Calculations on Al2MgCa2Si3O12 [P1] with r2SCAN shifted to the HSE06 gap yield a RI (long-wavelength limit) of 1.68, an electronic dielectric constant of 2.81, a refractive index at a wavelength of 589 nm of 1.69, a long-wavelength birefringence of 0.028, a birefringence (λ = 589 nm) of 0.029 and a ν_d of 74. As measured, CaMg0.5AlSi1.5O6 (alloy, clinopyroxene, C2/c) has a refractive index of 1.682 (at 589 nm, least principal value).